DFT results

BaNiP2O7 (space group P-1); r2SCAN+U (remark: without LO-TO splitting); top zone-centre optical mode: 1216 1/cm
CdGa4Sb4Se (space group R3m); r2SCAN+rVV10 (remark: without LO-TO splitting); top zone-centre optical mode: 246 1/cm